According to RPBE//r²SCAN+rVV10, the reaction O(surface) + H2S(g) → S(surface) + H2O(g) on monoclinic WO3 with 1.8 S-for-O substitutions per nm² on its originally clean (001) facet (1.08 nm² cell) (remark: not checked against measurements) has a mean reaction energy (from zero up to this coverage) of 0.20 eV and a mean reaction energy (from 0.9 per nm² up to this coverage) of 0.21 eV.
At the RPBE//r²SCAN+rVV10 level, the reaction O(surface) + 2 HBr(g) → 2 Br(surface) + H2O(g) on Br-substituted hexagonal La2O3(0001), initially bare, with 5.8 O per nm² each swapped for 2 Br (1.20 nm² cell) (remark: not checked against measurements; a rebuilt layer, which a real surface needn't reach) shows a mean reaction energy (from zero up to this coverage) of -2.38 eV and a mean reaction energy (from 3.3 per nm² up to this coverage) of -2.41 eV.
At the RPBE//r²SCAN+rVV10 level, the reaction S(g) → S(surface) on initially bare Rh(100), after adsorbing 10.5 S per nm² (1.15 nm² cell) (remark: r2SCAN+rVV10 missed its lab check; a rebuilt layer, which a real surface needn't reach; r2SCAN+rVV10's magnetism here may be an artefact) shows a mean reaction energy (from zero up to this coverage) of -4.42 eV.
At the RPBE//r²SCAN+rVV10 level, the reaction 1/2 F2(g) → F(surface) on bare 2×2-reconstructed Si(111) containing adatoms and rest atoms, following fluorine adsorption to 7.8 × 10¹⁴ cm⁻² (1.53 nm² cell) (remark: r2SCAN+rVV10 missed its lab check on metals; a rebuilt layer, which a real surface needn't reach) shows a mean reaction energy (from zero up to this coverage) of -4.25 eV and a mean reaction energy (from 5.2 per nm² up to this coverage) of -4.12 eV.
At the r²SCAN+rVV10 level, the reaction 1/2 Cl2(g) → Cl(surface) on Co(0001) + 9.5 Cl/nm² (adsorbed on the bare surface) (0.63 nm² cell) (remark: this method missed its lab check) shows a mean reaction energy (from zero up to this coverage) of -2.29 eV and a mean reaction energy (from 6.3 per nm² up to this coverage) of -1.55 eV.
At the r²SCAN+rVV10 level, the reaction OH(surface) + HBr(g) → Br(surface) + H2O(g) on hydroxylated m-HfO2(001) [7.6 bridging OH nm⁻², 1.9 OH nm⁻² → Br] (1.05 nm² cell) (remark: not checked against measurements) shows a mean reaction energy (from zero up to this coverage) of -0.03 eV and a mean reaction energy (from 0.9 per nm² up to this coverage) of -0.05 eV.
According to RPBE//r²SCAN+rVV10, the reaction 1/2 F2(g) → F(surface) on initially bare W(100), after adsorbing 1.3 F per nm² (0.80 nm² cell) (remark: r2SCAN+rVV10 missed its lab check; r2SCAN+rVV10's magnetism here may be an artefact) has a mean reaction energy (from zero up to this coverage) of -4.28 eV.
According to RPA@PBEsol//r²SCAN+rVV10, the reaction HF(g) → HF(surface, split or whole) on HF-exposed hydroxylated m-ZrO2(001) (starting surface 7.5 bridging OH/nm², HF uptake 3.7 per nm²) (1.07 nm² cell) (remark: not checked against measurements) has a mean reaction energy (from zero up to this coverage) of -1.31 eV.
At the rev-vdW-DF2//r²SCAN+rVV10 level, the reaction I(g) → I(surface) on Ru(0001) + 4.0 I/nm² (adsorbed on the bare surface) (0.76 nm² cell) (remark: r2SCAN+rVV10 missed its lab check) shows a mean reaction energy (from zero up to this coverage) of -3.62 eV.
At the RPBE//r²SCAN+rVV10 level, the reaction 1/2 F2(g) → F(surface) on Pd(111) + 3.8 F/nm² (adsorbed on the bare surface) (0.79 nm² cell) (remark: r2SCAN+rVV10 missed its lab check; its electronic state is in doubt; r2SCAN+rVV10's magnetism here may be an artefact) shows a mean reaction energy (from zero up to this coverage) of -1.78 eV and a mean reaction energy (from 1.3 per nm² up to this coverage) of -1.79 eV.
According to r²SCAN+rVV10, the reaction H(surface) + 1/2 F2(g) → F(surface) + 1/2 H2(g) on Ge(100)-(2×1), with one H on each dimer atom, after replacing 6.3 H per nm² by F (1.28 nm² cell) (remark: this method missed its lab check on metals) has a mean reaction energy (from zero up to this coverage) of -3.09 eV.
At the r²SCAN+rVV10 level, the reaction NH3(g) → N(surface) + 3/2 H2(g) on Al(100) + 12.6 N/nm² (adsorbed on the bare surface) (1.27 nm² cell) (remark: this method missed its lab check; a rebuilt layer, which a real surface needn't reach) shows a mean reaction energy (from zero up to this coverage) of -1.31 eV.
At the HSE06//r²SCAN+rVV10 level, the reaction HCl(g) → Cl(surface) + 1/2 H2(g) on initially bare In0.5Ga0.5As(110), after adsorbing 1.4 Cl per nm² (1.46 nm² cell) (remark: r2SCAN+rVV10 missed its lab check on metals; a rebuilt layer, which a real surface needn't reach; the alloy is an ordered stand-in) shows a mean reaction energy (from zero up to this coverage) of -0.56 eV.
At the rev-vdW-DF2//r²SCAN+rVV10 level, the reaction 1/2 O2(g) → O(surface) on Ir(100) + 3.4 O/nm² (adsorbed on the bare surface) (1.18 nm² cell) (remark: r2SCAN+rVV10 missed its lab check) shows a mean reaction energy (from zero up to this coverage) of -2.11 eV and a mean reaction energy (from 0.9 per nm² up to this coverage) of -2.13 eV.
According to RPBE//r²SCAN+rVV10, the reaction HBr(g) → HBr(surface, split or whole) on initially bare a-Al2O3 with 9.9 HBr adsorbed per nm² (1.11 nm² cell) (remark: not checked against measurements; a rebuilt layer, which a real surface needn't reach; one patch of a glass that a learned potential made) has a mean reaction energy (from zero up to this coverage) of -0.64 eV and a mean reaction energy (from 7.2 per nm² up to this coverage) of -0.10 eV.
At the rev-vdW-DF2//r²SCAN+rVV10 level, the reaction HI(g) → I(surface) + 1/2 H2(g) on Nb(110) + 4.3 I/nm² (adsorbed on the bare surface) (0.92 nm² cell) (remark: r2SCAN+rVV10 missed its lab check) shows a mean reaction energy (from zero up to this coverage) of -2.86 eV.